According to PBEsol, a monoclinic MgBe2Se3(010) slab (Cc, monoclinic) (d_slab = 17.3 Å) has a surface energy per unit area of 0.53 J m⁻². According to r2SCAN, an orthorhombic AlVO4(110) slab (Cmcm, orthorhombic) (d_slab = 4.5 Å) has a surface energy per unit area of 0.73 J m⁻². At the SevenNet-0 (machine-learned potential) level, a monoclinic In5P4Sb(010) slab (Cm, monoclinic) (d_slab = 6.4 Å) shows a surface energy per unit area of 0.43 J m⁻². At the AM05 level, a tetragonal ZnTa2O6(001) slab (P4_2/mnm, tetragonal) (d_slab = 9.2 Å) shows a surface energy per unit area of 1.84 J m⁻². At the HSE06 level, the (110) surface of PtHg (P4/mmm) (4.2 Å film) (remark: doubtful: it includes the strain energy of another functional's geometry) shows a surface energy per unit area of 0.94 J m⁻². According to HSE06, a rhombohedral CaHgI2(11-20) slab (R-3m, rhombohedral) (d_slab = 19.7 Å) has a surface energy per unit area of 0.16 J m⁻². According to PET-OMAD-S (machine-learned potential), the (100) surface of ScPtPdZn (I-4m2) (4.1 Å film) has a surface energy per unit area of 1.52 J m⁻². At the PBEsol level, a triclinic Mn2Fe5(100) slab (P-1, triclinic) (d_slab = 8.7 Å) shows a surface energy per unit area of 3.22 J m⁻². According to MACE-MPA-0 (machine-learned potential), a monoclinic In4AlP4Sb(11-20) slab (Cm, monoclinic) (d_slab = 6.3 Å) has a surface energy per unit area of 0.48 J m⁻². According to WC, the (10-10) surface of BaTlSb (P63mc) (4.2 Å film) (remark: doubtful: it includes the strain energy of another functional's geometry) has a surface energy per unit area of 0.74 J m⁻². According to HSE06, a tetragonal Pd4Cu5(100) slab (I4/mmm, tetragonal) (d_slab = 8.0 Å) (remark: doubtful: it includes the strain energy of another functional's geometry) has a surface energy per unit area of 1.54 J m⁻². At the MACE-MPA-0 (machine-learned potential) level, a rhombohedral Ta2Mo5(0001) slab (R-3m, rhombohedral) (d_slab = 6.4 Å) shows a surface energy per unit area of 3.05 J m⁻². At the HSE06 level, a rhombohedral Sc2Te3(10-10) slab (R-3, rhombohedral) (d_slab = 8.1 Å) shows a surface energy per unit area of 0.52 J m⁻². According to PET-OMat-S (machine-learned potential), a monoclinic Pt4Cu3Al(100) slab (C2/m, monoclinic) (d_slab = 5.9 Å) has a surface energy per unit area of 1.76 J m⁻². According to r²SCAN+D3(BJ)-ATM, a tetragonal VPt(101) slab (P4/mmm, tetragonal) (d_slab = 15.4 Å) has a surface energy per unit area of 2.67 J m⁻². At the PBEsol level, a tetragonal Ba2SrZn(110) slab (P4mm, tetragonal) (d_slab = 8.5 Å) shows a surface energy per unit area of 0.42 J m⁻².